Q: What does r2SCAN with HSE06 band edges give for the Hf3Ir–ZrO2 interface (remark: a learned potential made the glass; doubtful)?
A: The hole barrier is 4.26 eV.

Q: What does r2SCAN with HSE06 band edges give for the Lu3Zr–ZrO2 interface (remark: a learned potential made the glass; doubtful)?
A: The hole barrier is 4.37 eV.

Task: estimate the r2SCAN with HSE06 band edges result for the Co3Sr–HfSiO4 interface (remark: a learned potential made the glass; doubtful).
Answer: hole barrier 5.09 eV

Task: estimate the r2SCAN+rVV10 with HSE06 band edges result for CoSi2(111) deposited on Bi2GeTe4(0001) (remark: this method failed a lab check: a barrier's change between two metals on one substrate).
Answer: hole barrier 0.726 eV